Calculated properties

compound  space group  method  result  experiment
TaCs3Te4  I-43m, cubic  GGA-PBE  volume 51 Å^3/atom  -
wurtzite InSb  P6_3mc, hexagonal  HSE  calculated electronic band gap 0.4 eV  InSb (zincblende, F-43m): band gap 0.17 eV (300 K)
VBr2  Pnnm, orthorhombic  r2SCAN+U  ΔH_f -1.1 eV atom⁻¹  VBr2 (hexagonal, P-3m1): formation enthalpy -1.259 eV/atom (298 K)
SnFeCu2S4  I-42m, tetragonal  HSE  calculated electronic band gap 1.5 eV  band gap 1.3 eV